DFT results

Q: What does DFT (r2SCAN) give for perovskite potassium magnesium trifluoride (Pm-3m)?
A: The NN Mg–F separation is 1.99 Å and the NN K–F separation is 2.81 Å.

Task: estimate the DFT (r2SCAN) result for BaDy2PdO5 (P4/mbm).
Answer: NN Pd–O separation 2.00 Å, NN Dy–O separation 2.22 Å and NN Ba–O separation 2.93 Å

Q: What does DFT (r2SCAN) give for Cr4AlSe8 (F-43m)?
A: The NN Al–Se separation is 2.41 Å and the NN Cr–Se separation is 2.47 Å.

Task: estimate the DFT (r2SCAN) result for epsilon-dititanium nitride (P42/mnm).
Answer: NN Ti–N separation 2.07 Å

Task: estimate the DFT (r2SCAN) result for FeSi (Pm-3m).
Answer: NN Fe–Si separation 2.36 Å

Q: What does r²SCAN+U give for Li2VSiO5 (P4/nmm)?
A: The NN Si–O separation is 1.63 Å, the NN V–O separation is 1.64 Å and the NN Li–O separation is 2.04 Å.

Task: estimate the r²SCAN+U+rVV10 result for VRbCl3 (P63/mmc).
Answer: NN V–Cl separation 2.48 Å and NN Rb–Cl separation 3.49 Å

Q: What does DFT (r2SCAN) give for Cr2AlC (R3m)?
A: The NN Cr–C separation is 1.97 Å and the NN Cr–Al separation is 2.67 Å.

Q: What does DFT (r2SCAN) give for Ta3S5 (P1)?
A: The NN Ta–S separation is 2.35 Å.

Q: What does r²SCAN+rVV10 give for Ag2SrGeSe4 (I222)?
A: The NN Ge–Se separation is 2.36 Å, the NN Ag–Se separation is 2.59 Å and the NN Sr–Se separation is 3.26 Å.

Task: estimate the DFT (r2SCAN) result for FeAg2SiS4 (Pc).
Answer: NN Si–S separation 2.13 Å, NN Fe–S separation 2.31 Å and NN Ag–S separation 2.52 Å

Task: estimate the r²SCAN+U result for nickel metavanadate (C2/c).
Answer: NN V–O separation 1.64 Å and NN Ni–O separation 2.01 Å

Q: What does DFT (r2SCAN) give for HfNi4P2 (P42/mnm)?
A: The NN Ni–P separation is 2.22 Å and the NN Hf–P separation is 2.73 Å.

Task: estimate the DFT (r2SCAN) result for PrRu2P2 (I4/mmm).
Answer: NN Ru–P separation 2.32 Å and NN Pr–P separation 3.22 Å

Q: What does r²SCAN+rVV10 give for GaAgGeSe4 (I-4)?
A: The NN Ge–Se separation is 2.38 Å, the NN Ga–Se separation is 2.41 Å and the NN Ag–Se separation is 2.63 Å.

Task: estimate the DFT (r2SCAN) result for MgMoO4·H2O (P-1).
Answer: NN O–H separation 0.97 Å, NN Mo–O separation 1.73 Å and NN Mg–O separation 2.03 Å